(11-1)-oriented MnPdO<sub>4</sub> surface (P2<sub>1</sub>/c)
functional: the study of adsorption in HSE06+D4 (starting from r2SCAN's structures)
HSE06-D4 adsorption energy of NH<sub>3</sub>: -2.27 eV

(010)-oriented wolframite-type scandium niobate surface (P2/c), slab: large
functional: the study of adsorption in HSE06+D4 (starting from r2SCAN's structures)
HSE06-D4 adsorption energy of NH<sub>3</sub>: -1.18 eV

CaAl2O4 (P21), (10-1) surface
functional: the study of adsorption in HSE06+D4 (starting from r2SCAN's structures)
HSE06-D4 adsorption energy of NH<sub>3</sub>: -1.35 eV